Computed values

Q: What does PET-OMat-S (machine-learned potential) give for MnAgTl2Te4 (space group I-42m) (remark: without LO-TO splitting)?
A: The highest phonon wavenumber at q = 0 (without LO–TO splitting) is 191 cm-1.

Q: What does HSE06 give for Na₂CuF₄ (sodium copper fluoride) (space group P2₁/c) (+2.4% biaxial strain in the (010) plane, other dimensions held)?
A: The net spin moment is 0.14 Bohr magnetons per atom.

Task: estimate the r2SCAN result for Ti4O5 (space group I4/m) (+1% biaxial strain in the (100) plane).
Answer: volume per atom 10.1 Å³/atom

Task: estimate the LDA result for AsF₃ (space group Ama2).
Answer: computed band gap Eg 5.29 eV

Q: What does PBEsol give for BaAl₄Se₇ (barium aluminum selenide) (space group C2/c)?
A: The conduction-band effective mass is 0.25 m₀.

Task: estimate the PET-OMAD-S (machine-learned potential) result for PtAuSn₆ intermetallic (space group R-3) (remark: without LO-TO splitting).
Answer: highest phonon wavenumber at q = 0 (without LO–TO splitting) 173 cm-1

Task: estimate the PBE0-1/3 result for CdHgSeTe (space group Pmm2) (Pmm2 order with 67% unlike pairs).
Answer: computed band gap Eg 1.53 eV

Q: What does r2SCAN give for ZnNi5 (space group Cmmm) (-1.5% uniaxial strain along [100])?
A: The net spin moment is 0.42 Bohr magnetons per atom.

Task: estimate the BEEF-vdW result for CoRuNi₂ intermetallic (space group Pmm2) (P4mm order).
Answer: density of states within about 0.4 eV of the Fermi energy 1.426 states/eV per atom, degree of spin polarisation around EF -24.70 % and largest atomic spin magnetic moment 1.288 μB

Q: What does r2SCAN give for BeSe₂ (beryllium selenide) (space group Pnnm) (at 6 GPa)?
A: The computed smallest valence-to-conduction band gap at the same k-point is 0.675 eV.

Task: estimate the SevenNet-0 (machine-learned potential) result for MgTaPd6 (space group P4/mmm).
Answer: elastic modulus C44 52.77 GPa, Poisson's ratio (Hill) 0.369, polycrystalline longitudinal sound velocity 4.225 km s⁻¹, S-wave velocity of the polycrystalline material 1.927 km s⁻¹ and Debye temperature (elastic) 258.1 K

Q: What does G0W0+BSE give for C₁₄H₁₄N₄O₆ (space group P-1)?
A: The exciton binding energy (lowest direct state) is 1.508 eV and the refractive index at λ = 589 nm from the Bethe–Salpeter equation is 1.751.

Q: What does LDA give for TiMoS₄ (titanium molybdenum sulfide) (space group P-6m2) (-1% biaxial strain in the (0001) plane)?
A: The density of states within about 0.2 eV of the Fermi energy is 0.252 states/eV per atom.

Q: What does MACE-MPA-0 (machine-learned potential) give for HgMn₆Te₇ (mercury manganese telluride) (space group I-4m2)?
A: The polycrystalline shear modulus in the Voigt-Reuss-Hill approximation is 12.22 GPa, the E_VRH is 33.18 GPa, the elastic modulus C11 is 59.30 GPa, the elastic modulus C12 is 24.18 GPa, the elastic modulus C13 is 33.59 GPa and the elastic modulus C33 is 47.95 GPa.

Task: estimate the r2SCAN result for LaLiCdAs2 (space group P3m1).
Answer: density 5.636 g cm⁻³, mean nearest-neighbour (NN) spacing 2.763 Å, unit-cell parameter a 4.410 Å, unit cell dimension c 7.139 Å and mean distance between the lithium site and the 3 closest atoms 2.700 Å

Task: estimate the r²SCAN+rVV10 result for MoCr₂Se₄Te₂ (space group P3m1) (at 4.5 GPa) (remark: not the ground state; doubtful).
Answer: computed band gap Eg 0.00 eV

Q: What does PBEsol+SOC give for NdPd₂Sn₂ intermetallic (space group I4/mmm)?
A: The net spin moment is 0.71 Bohr magnetons per atom.

Q: What does optB88-vdW+SOC give for LiFeI₄ (lithium iron iodide) (space group P2/m) (spins ferromagnetic)?
A: The density of states within about 0.4 eV of the Fermi energy is 0.897 states/eV per atom, the largest atomic spin magnetic moment is 3.371 μB and the maximum absolute m_orb over all atomic sites is 0.198 μB.

Q: What does HSE06 give for WCo intermetallic (space group Pmma)?
A: The S-wave velocity of the polycrystalline material is 2.495 km s⁻¹ and the Debye temperature (elastic) is 358.7 K.

Q: What does LDA give for TiVB₂ (titanium vanadium boride) (space group Pmc2₁) (at 15 GPa)?
A: The computed band gap Eg is 0.00 eV.

Q: What does PBEsol give for Al5Ga3P6Sb2 (space group Cm)?
A: The computed smallest valence-to-conduction band gap at the same k-point is 0.356 eV.

Q: What does rVV10 give for Hf₃VS₄Te₄ (space group P3m1) (+3.6% shear strain between [11-20] and [0001])?
A: The net spin moment is 0.10 Bohr magnetons per atom.

Task: estimate the PBEsol result for Zr₃PO (space group R3c) (R3 order with 100% unlike pairs).
Answer: volume per atom 17.0 Å³/atom

Q: What does PBEsol give for Lu₃S₄ (lutetium sulfide) (space group C2/m)?
A: The E_form is -2.06 eV atom⁻¹.